Calculated properties

transition-state theory with Eckart tunneling on r2SCAN-D4//ωB97X-D3(BJ) run on gas-phase abstraction Pt(CH3)3Cp + CH3 → Pt(CH2)(CH3)2Cp + CH4 (remark: not checked against measurements) finished: log10 of the bimolecular rate constant in cm³/(molecule·s) at 100 °C (high-pressure limit) = -17.1, log10 of the bimolecular rate constant in cm³/(molecule·s) at 200 °C (high-pressure limit) = -16.4, log10 of the bimolecular rate constant in cm³/(molecule·s) at 300 °C (high-pressure limit) = -15.9, log10 of the bimolecular rate constant in cm³/(molecule·s) at 400 °C (high-pressure limit) = -15.5
r2SCAN on HSE06 geometries run on tetragonal TiSrO3 (I4/mcm), technetium on the titanium site, charge +1, spin 1, about C1 symmetry, nucleus: O with 2 Ti at 1.87 to 2.04 Å and 2 Sr at 2.73 Å, 4.37 Å from the atom with the most spin, mean of 2 alike (remark: some of the distortion may be the host's own) finished: oxygen-17 quadrupole coupling constant (QCC) = -0.76 MHz, local spin population from Voronoi analysis = 0.007 electrons
HSE06 on r2SCAN geometries run on amorphous Ga-Zn-O with Ga:Zn = 5:1, O atom (bonded to 3 Ga; 2.45 Å from the defect) at an O vacancy with one H 4.0 Å away (charge +1; as H on metal; the missing O was bonded to 3 Ga; the metals nearest to the vacant site are Ga at 1.7 Å, Ga at 2.1 Å, Ga at 2.4 Å, Ga at 3.0 Å and Ga at 3.4 Å) (remark: such values missed their lab check; a learned potential made the glass; includes a lasting rearrangement of the glass) finished: ¹⁷O quadrupole coupling constant (C_Q) = 5.19 MHz
RPBE//rev-vdW-DF2 run on the reaction MoH2Cp2* + H* → MoHCp2* + H2* on Si-terminated tetragonal MoSi2(112) precovered with 7.3 H per nm², 1.65 nm² cell (remark: the surface itself rearranges) finished: reaction barrier referenced to the separately adsorbed reactants = 1.06 eV
r2SCAN+rVV10//rev-vdW-DF2 run on atomic H adsorbed on Co/Si-terminated CoSi(100) precovered with 1.3 iPr-amd per nm², 1.56 nm² cell, iPr-amd: N,N'-diisopropylacetamidinate (remark: the same calculation in rev-vdW-DF2 missed its lab check on clean surfaces; the slab's lower magnetic state isn't used; the clean surface's cell may differ in width) finished: weakening of adsorption relative to the clean surface (positive if weaker) = -0.04 eV
TASK on r2SCAN geometries run on 3C-SiC (space group F-43m) doped with 1.5×10²¹ cm⁻³ Cd occupying 3.12% of the Si sites, periodic neutral impurities, r2SCAN lattice of the undoped host, spin-orbit coupling neglected (remark: not checked against measurements; the valence band edge is ill-defined) finished: calculated majority-spin in-gap impurity band centroid above the valence band edge = 0.16 eV, calculated in-gap impurity band minimum above the VBM (majority spin) = 0.04 eV, calculated highest energy of the dopant-induced gap band in the majority spin channel with respect to the VBM = 0.28 eV, electron occupancy of the in-gap impurity band in the majority-spin channel = 100 %, Cd site-projected character of the majority-spin impurity band (IB) within the bandgap = 14 %, contribution from the neighbours of Cd to the impurity band in the band gap (majority spin) = 33 %
r2SCAN meta-GGA run on Ge-doped BAs (F-43m, 6.25% of B sites substituted, 2.3×10²¹ cm⁻³), periodic neutral impurities, r2SCAN lattice of the undoped host, spin-orbit coupling neglected (remark: not checked against measurements) finished: rigid-band Fermi level above the CBM of the pristine host at the same electron density = 0.440 eV, DOS at the Fermi level in the rigid-band approximation (undoped host, same electron density) = 9.4e+21 per eV per cm³
ωB97M-V/SMD//B3LYP-D4 run on the first transition state in the aqueous cleavage of the Si-O bond of Si(OSiH3)3-OSiH3 (a cluster model of SiO2) by OH⁻ with N(CH3)4⁺, 3 further explicit waters, etchant at 1 mol/L, its parts already together, associative path; at this point: Si-O forms finished: Wiberg bond index of the Si–O bond to the leaving group = 0.72, q_IAO(central Si) = 1.89 e, IAO charge on the leaving O = -1.00 e, Si-O Wiberg bond order (forming bond) = 0.18
PBE0-D3(BJ)//ωB97X-D3(BJ) run on reactant complex (RC) for the ligand-exchange reaction TaHF4 + AlH3 → TaH2F3 + AlH2F in the gas phase, calculated as a singlet (remark: not checked against measurements) finished: enthalpy change from the free reactants at 298 K = -111.2 kJ mol⁻¹
HSE06 hybrid DFT run on monoclinic HfO2, lead on the hafnium site, charge +1, spin 1/2, about C1 symmetry, nucleus: O with 3 Hf at 2.04 to 2.16 Å, 2.66 Å from the atom with the most spin (remark: the sign means little, as η is near 1) finished: oxygen-17 quadrupole coupling constant (QCC) = 1.01 MHz, EFG asymmetry parameter η = 0.92
transition-state theory with Eckart tunneling on r2SCAN-D4//ωB97X-D3(BJ) run on the gas-phase oxidative addition W(CO)5 + HBr → WHBr(CO)5 (remark: the same calculation in ωB97M-V missed its lab check on rates; in ωB97M-V at 300 °C it's limited by collisions, so only an upper bound; part of the path wasn't followed, so the barrier may be higher; overstated, as the saddle lies below the reactants; may be far slower at low pressure) finished: log10 of the bimolecular rate constant in cm³/(molecule·s) at 100 °C (high-pressure limit) = -9.6, log10 of the bimolecular rate constant in cm³/(molecule·s) at 200 °C (high-pressure limit) = -9.5, log10 of the bimolecular rate constant in cm³/(molecule·s) at 300 °C (high-pressure limit) = -9.5, log10 of the bimolecular rate constant in cm³/(molecule·s) at 400 °C (high-pressure limit) = -9.6
r2SCAN+rVV10 run on a shorted capacitor of polar (Pca21) Hf0.5Zr0.5O2 (001) between Mo(110) electrodes, 8 cation planes thick, ordered alloy, bcc Mo strained to fit the film, abrupt single-domain model, polarization counted from cubic fluorite, with Mg in place of all the outermost cations and 1 O removed for each outermost cation at its top interface, polarized away from the top interface (remark: not checked against measurements; the film became distorted at an interface) finished: zero-field surface-normal polarization of the local structure at mid-thickness (cubic fluorite taken as P = 0) = 43.6 μC/cm², D-field in the middle of the film = 40.7 μC/cm², out-of-plane strain at the film center relative to bulk with the same in-plane lattice parameters = 0.2 %, mean out-of-plane polar shift between the cation and anion sublattices in the bulk = 0.29 Å
r2SCAN on HSE06 geometries run on zinc-blende GaP (F-43m), N on P's site next to Si on Ga's site, charge 0, spin 1/2, about Cs symmetry, nucleus: Si with 1 N at 1.83 Å and 3 P at 2.32 to 2.33 Å, part of the defect and with the most spin (remark: probably depends on the cell's size) finished: local spin population from Voronoi analysis = 0.113 electrons
DFT (PBEsol) run on hydroxylated α-Al2O3(0001), with 15.3 bridging OH per nm², band of the umbrella of CH3 bonded to Si (3 modes per cell) at the reacting site before the step O-SiMe3* + AlMe3 → O-AlMe2* + SiMe4 (earlier: SiMe3(NMe2) binds at O-H and loses NMe2 as HNMe2), 1.4 nm² cell (remark: not checked against measurements; rough, from few k-points) finished: IR band intensity per simulation cell (sum over both field directions parallel to the surface) = 100 km/mol
r2SCAN meta-GGA run on NiSi (Pnma), interstitial C, most stable site, C next to 3 Si and 3 Ni finished: lowest of the three local vibrational mode energies of C (host atoms fixed) = 66 meV, second-lowest of the three local vibrational mode energies of C (host atoms fixed) = 80 meV, ħω_max of the three C modes (fixed host) = 94 meV
HISS run on bixbyite Sc2O3, fluorine on the oxygen site, total magnetic moment 0 μB for q = +1 and 1 μB for q = 0 (remark: from an extrapolated curve; such values missed their lab check) finished: Franck–Condon relaxation energy in charge state 0 after a vertical transition from charge state +1 = 1.20 eV, Huang–Rhys factor in charge state 0, starting from the geometry of charge state +1 = 25
HSE06 on r2SCAN geometries run on amorphous InGaZnO_x (In/Ga/Zn molar ratio 1/3/6), O atom (bonded to 1 In, 1 Ga and 1 Zn; 3.30 Å from the defect) at an O vacancy holding one H (charge +1; as H on metal; the missing O was bonded to 4 Zn; nearest metals Zn at 1.8 Å, Zn at 2.1 Å, Zn at 2.7 Å, Zn at 2.8 Å and Ga at 3.5 Å) (remark: such values missed their lab check; a learned potential made the glass) finished: ¹⁷O quadrupole coupling constant (C_Q) = 5.29 MHz
r2SCAN on HSE06 geometries run on diamond cubic Si, substitutional zinc paired with substitutional platinum, charge -1, spin 1/2, about Cs symmetry, nucleus: Si with 4 Si at 2.36 Å, 5.99 Å from the atom with the most spin, mean of 2 alike (remark: sensitive to the k-mesh; the isotropic part lacks core polarization) finished: ²⁹Si isotropic hf coupling (A_xx + A_yy + A_zz)/3 = -22.5 MHz, axial spin-dipolar term b of the ²⁹Si A-tensor (A∥ = a_iso + 2b) = -2.16 MHz
RPBE on rescaled r2SCAN geometries run on Ru (P6_3/mmc), pair of substitutional Ti and P atoms on the Ru sublattice, supercell size: 96 sites (remark: the same calculation in r2SCAN missed its lab check on indium's pairs in Cu and Ag; the interaction reaches far, so further shells and periodic images may matter) finished: E_b of the most stable configuration found (E_b > 0 for attraction) = 0.198 eV
HSE06//r2SCAN+rVV10 run on initially adsorbate-free p(2×2) buckled-dimer Si0.5Ge0.5(100), bearing 9.8 adsorbed H atoms per nm², removal of one surface atom as GeH2(g), 1.23 nm² slab cell (remark: not checked against measurements; a rebuilt layer, which a real surface needn't reach; an upper bound; one random arrangement of the alloy) finished: removal energy of the most easily removed site found, with surface species providing any ligands = 3.69 eV
transition-state theory on r2SCAN+rVV10 run on (101) surface of α-cristobalite SiO2 with 4.9 Q³ silanols per nm², reaction Al-O-H* + ZrCl4 → Al-O-ZrCl3* + HCl (next cycle's ligand exchange; following O-H* + AlMe3 → O-AlMe2* + CH4 and then O-AlMe2* + H2O → O-AlMe(OH)* + CH4 and then O-AlMe(OH)* + H2O → O-Al(OH)2* + CH4; the grafted Al is bonded to one O and one OH of the surface), A_cell = 1.63 nm² (remark: this method missed its lab check on barriers; the products lie above the transition state; the starting surface has a lower form) finished: log10 k for the surface reaction of the adsorbed reactant (k in s⁻¹, 100 °C) = -0.1, log10 k for the surface reaction of the adsorbed reactant (k in s⁻¹, 200 °C) = 2.7, log10 k for the surface reaction of the adsorbed reactant (k in s⁻¹, 300 °C) = 4.5, log10 k for the surface reaction of the adsorbed reactant (k in s⁻¹, 400 °C) = 5.7
r2SCAN+rVV10 run on Pt(MeCp)Me3 adsorbed on bare hexagonal La2O3(0001), molecularly adsorbed at 0.83 per nm² finished: shortest bond from adsorbate C to surface La = 3.31 Å, largest change in Pt-C bond length on adsorption = 0.060 Å
DFT (PBEsol) run on MgO(111) hydroxylated to 13.1 bridging OH per nm², band of the rock of CH3 bonded to N (mixed with the antisymmetric N-C stretch of CH3 bonded to N; the 3rd highest in wavenumber of 3 such; 6 modes per cell) at the reacting site after the step O-H* + Hf(NMe2)4 → O-Hf(NMe2)3* + HNMe2, 0.9 nm² per periodic cell (remark: not checked against measurements; the product may have lower forms) finished: out-of-plane IR intensity per cell = 0.2 km/mol
HSE06 on r2SCAN geometries run on amorphous In-Ga oxide (In:Ga = 1:1), Ga atom (bonded to 4 O; 2.53 Å from the defect) at an O vacancy with one H 2.1 Å away (charge -1; as H on metal; the missing O was bonded to 1 In and 2 Ga; the metals nearest to the vacant site are Ga at 1.4 Å, In at 1.7 Å, Ga at 2.5 Å, Ga at 3.4 Å and Ga at 3.4 Å) (remark: such values missed their lab check; a learned potential made the glass; the structure isn't a minimum in HSE06; metals trap two of the electrons, and in HSE06 such forms are almost never as stable as charge +1) finished: ⁷¹Ga QCC (C_Q) = -17.7 MHz
RPBE run on Y at the coincidence interface of Cu(111) with bcc Ta(110), one solute atom per 0.78 nm², matched at 14:10 surface cells, rotated by 10.2°, Ta strained by 3.1% and -2.7% (remark: the same calculation in r2SCAN missed its lab check; an idealized interface, with no sites tried inside the Ta; the conductor would break within itself first) finished: Rice-Wang ΔW_sep per solute, solute retained on the cleaved Ta surface (< 0 embrittling) = -0.13 eV
DFT (PBEsol) run on Co4 on θ-TaN(0001) terminated by a full NH layer in place of the next N, unreacted adsorbed state (remark: the same calculation in r2SCAN+rVV10 missed its lab check; rests on an intact structure that is metastable against reacting with the surface; an idealized termination) finished: relative energy of the upright or heaped isomer with respect to the flat-lying isomer = -0.02 eV
r2SCAN meta-GGA run on amorphous In-Ga-Zn oxide (In:Ga:Zn = 2:3:1), 13 non-hydroxyl O atoms (those within 4 Å of the defect) at interstitial H (charge +1; as a hydroxyl; nearest metals Ga at 2.5 Å, In at 2.7 Å, In at 2.9 Å, Zn at 3.1 Å and Ga at 3.1 Å) (remark: not checked against measurements; a learned potential made the glass; without the cell's charged background, about 0.2 eV higher per unit of positive charge) finished: average initial-state O 1s core-level binding energy shift relative to the same atoms in the defect-free structure = 0.15 eV
harmonic transition-state theory on r2SCAN+rVV10//rev-vdW-DF2 run on dissociation of adsorbed Al(CH3)3 into adsorbed Al(CH3)2 and CH3 on the Al-terminated (110) surface of D0₂₃ ZrAl3 (remark: the same calculation in rev-vdW-DF2 missed its lab check on barriers; it probably has a faster way to split; further bonds break past the saddle) finished: log₁₀ of the forward rate constant k_f (s⁻¹) at 200 °C = 12.3, log₁₀ of the forward rate constant k_f (s⁻¹) at 300 °C = 12.4, log₁₀ of the forward rate constant k_f (s⁻¹) at 400 °C = 12.5, log10 of the reverse reaction rate per site in s⁻¹ at unit coverages and 300 °C = 12.3, log10 of the fraction of gas-phase collisions with the surface that lead to reaction at 300 °C = 0.0
rev-vdW-DF2 run on SiH2Cl2* on CsCl-structured RuSi(110), Ru/Si-terminated, precovered with 12.3 F nm⁻², slab cell with a surface area of 0.97 nm² (remark: the surface itself rearranges; the layer rearranges into a lower form than its reference; an adsorbed state may be short-lived; it may split as it lands; the layer has a lower arrangement that the search missed; may include a further rebuilding of the surface) finished: shortest Si–Ru bond length between adsorbate and surface = 2.45 Å, shortest H–Ru bond length between adsorbate and surface = 1.68 Å, internal Cl-Si bond length of the adsorbate = 2.05 Å, longest silicon-hydrogen bond length in the adsorbate = 1.81 Å
PBE0-D3(BJ)/SMD//B3LYP-D4 run on oxidative reaction between the HO2⁻ ion and the Ge–H bond of GeH(SiH3)2–H (model cluster for SiGe) in aqueous medium, 3 additional explicit water molecules, 1 M etchant, single-step oxidation (remark: this method missed its lab check; the change with temperature is unreliable; ωB97M-V's barriers for Ge and SiGe are far above those from measured etch rates) finished: log10 of the reaction rate per bond in 1/s from the Eyring equation at 80 °C with 1 M etchant = -4.5
r2SCAN+rVV10 run on a shorted capacitor of polar (Pca21) Hf0.5Zr0.5O2 (001) between Ta-ended TaN(111) electrodes, 8 cation planes thick, ordered alloy, rock-salt TaN strained to fit the film, abrupt single-domain model, polarization counted from cubic fluorite, with 1/2 O removed and 1/2 F added for each outermost cation at its top interface, polarized away from the top interface (remark: not checked against measurements) finished: zero-field surface-normal polarization of the local structure at mid-thickness (cubic fluorite taken as P = 0) = 59.3 μC/cm², D-field in the middle of the film = 60.7 μC/cm², out-of-plane strain at the film center relative to bulk with the same in-plane lattice parameters = -0.3 %, mean out-of-plane polar shift between the cation and anion sublattices in the bulk = 0.29 Å
r2SCAN meta-GGA run on amorphous InGaZnO4 of low density (5.24 g/cm³), O atom (bonded to 1 In and 2 Ga; 3.00 Å from the defect) at an O vacancy holding one H (charge -1; as H on metal; the missing O was bonded to 1 In, 1 Ga and 1 Zn; nearest metals Ga at 1.5 Å, Zn at 1.7 Å, In at 2.3 Å, Zn at 3.0 Å and Zn at 3.3 Å) (remark: such values missed their lab check; a learned potential made the glass; it may ionize in a larger cell; metals trap two of the electrons, and in HSE06 such forms are almost never as stable as charge +1) finished: ¹⁷O quadrupole coupling constant (C_Q) = 5.04 MHz, EFG asymmetry parameter η = 0.56